Calculated properties

We ran HSE06 on a substitutional vanadium impurity at the Mg site in CdMgGe₂As₄ (I-4) and found that its charge-state transition level (0/1+) referenced to the VBM is 0.49 eV and its charge-state transition level (0/1+) under the CBM is 0.62 eV.
When the As_S defect in PtS₂ (R-3m) is calculated with DD-RSH-CAM, the charge-state transition level (1−/0) referenced to the VBM is 0.75 eV and the charge-state transition level (1−/0) under the CBM is 1.39 eV.
When the F_S defect in marcasite FeS₂ (Pnnm) is calculated with HSE06, the charge-state transition level (0/1+) referenced to the VBM is 0.38 eV, the charge-state transition level (0/1+) under the CBM is 1.85 eV, the charge-state transition level (1−/0) referenced to the VBM is 1.44 eV and the charge-state transition level (1−/0) under the CBM is 0.80 eV.
When interstitial H in CuZnGaSe3 (Cm) is calculated with HSE06, the charge-state transition level (1−/1+) referenced to the VBM is 0.88 eV and the charge-state transition level (1−/1+) under the CBM is 0.31 eV.
When a nearest-neighbor As_C–As_C pair in diamond (C) is calculated with HSE06 (remark: As_C–As_C(0) is lower with its parts further apart; As_C–As_C(-2) is lower with its parts further apart), the charge-state transition level (2−/0) referenced to the VBM is 4.54 eV and the charge-state transition level (2−/0) under the CBM is 0.77 eV.
When the Gd_Ca defect in grossite Al₄CaO₇ is calculated with r²SCAN with HSE06 band edges (remark: 4f levels left out), the charge-state transition level (0/1+) referenced to the VBM is 5.74 eV and the charge-state transition level (0/1+) under the CBM is 0.09 eV.
We ran r²SCAN with HSE06 band edges on the Nᵢ defect in TiMg₄N₄ (P-1) and found that its charge-state transition level (1+/2+) referenced to the VBM is 0.81 eV.
When interstitial Co in amorphous ZnSnO3 (mean over sites) is calculated with r²SCAN (remark: the same calculation in HSE06 failed its lab check; a learned potential made the glass), the charge-state transition level (3+/4+) referenced to the VBM is -0.35 eV and the charge-state transition level (2+/3+) referenced to the VBM is 0.55 eV.
When the V_Te defect in Dy₄Te₃S₄ (C2/m) (crystallographic site 4i, (x, y, z) = (0.37, 0, 0.63)) is calculated with DD-RSH-CAM (remark: further charges may be stable; 4f levels left out), the charge-state transition level (0/2+) referenced to the VBM is 0.37 eV and the charge-state transition level (0/2+) under the CBM is 1.87 eV.
When the V_S defect in Cd₅OS₄ (I-4m2) (4f site at (0, 0.5, 0.05)) is calculated with HSE06 (remark: further charges may be stable), the charge-state transition level (0/2+) referenced to the VBM is 1.42 eV and the charge-state transition level (0/2+) under the CBM is 0.32 eV.
We ran HSE06 on the Se_P defect in LaAs₂P₃ (P2₁/m) (Wyckoff 2e, x = 0.28, y = 0.25, z = 0.93) (remark: further charges may be stable) and found that its charge-state transition level (1−/1+) referenced to the VBM is 0.02 eV and its charge-state transition level (1−/1+) under the CBM is 0.07 eV.
We ran HSE06 on the V_Te defect in HfCu₂Te₃ (C2/m) (crystallographic site 4i, (x, y, z) = (0.42, 0, 0.64)) (remark: further charges may be stable) and found that its charge-state transition level (0/2+) referenced to the VBM is 0.23 eV and its charge-state transition level (0/2+) under the CBM is 0.32 eV.
We ran HSE06 on the Cr_Te defect in TeO₂ (C2/c) and found that its charge-state transition level (0/1+) referenced to the VBM is 0.27 eV, its charge-state transition level (0/1+) under the CBM is 3.50 eV, its charge-state transition level (1−/0) referenced to the VBM is 1.29 eV and its charge-state transition level (1−/0) under the CBM is 2.48 eV.
When O on As's site in MgGa2SnAs4 (I-42m) is calculated with HSE06, the charge-state transition level (1−/1+) referenced to the VBM is 0.74 eV and the charge-state transition level (1−/1+) under the CBM is 0.43 eV.
We ran DD-RSH-CAM on the O_Sb defect in chalcopyrite Ga₂SbAs and found that its charge-state transition level (1−/1+) referenced to the VBM is 0.29 eV and its charge-state transition level (1−/1+) under the CBM is 0.92 eV.
We ran DD-RSH-CAM on Se vacancy in LiAsSe2 (Cc) (site 4a at 0.01 0.26 0.52) (remark: further charges may be stable) and found that its charge-state transition level (1+/2+) referenced to the VBM is 0.62 eV and its charge-state transition level (1+/2+) under the CBM is 0.77 eV.